First-principles data

With HSE, we obtain for a (110)-oriented surface of Ag3TeSe4 in Pmn2_1 (11.0 Å film) a calculated Eg of 0.6 eV.
Calculations on a (10-10)-oriented surface of AlHf2C MAX phase in P6_3/mmc (14.0 Å film) with TM yield a calculated Eg of 0.0 eV.
Calculations on PbSnPd4Sc4 in P4/m with HSEsol+SOC yield a calculated Eg of 0.0 eV.
Calculations on an ultrathin sheet of Ga2Fe2S5 in P6_3/mmc (2 layers) with HISS (remark: not the ground state; doubtful) yield a calculated Eg of 2.0 eV.
With r²SCAN, we obtain for Zr3NbAl2C2 in P3m1 a calculated Eg of 0.0 eV.
Calculations on a (010)-oriented surface of BiCuO2 in C2/m (3.6 Å film) with HSE yield a calculated Eg of 2.8 eV.
With HSE, we obtain for a (110)-oriented surface of NiRhMg4 in P4/mmm (11.0 Å film) a calculated Eg of 0.0 eV.
With HSE, we obtain for In2AlCu9 in Immm a calculated Eg of 0.0 eV.
With r2SCAN+D4, we obtain for TlCdLi2 in F-43m a calculated Eg of 0.0 eV.
With r²SCAN, we obtain for Co2Ru3 in P-3m1 a calculated Eg of 0.0 eV.
With HSE, we obtain for a (100)-oriented surface of Co5Ta in Cmmm (5.3 Å film) a calculated Eg of 0.0 eV.
With HSE, we obtain for Si2GeSn in P2/m a calculated Eg of 0.2 eV.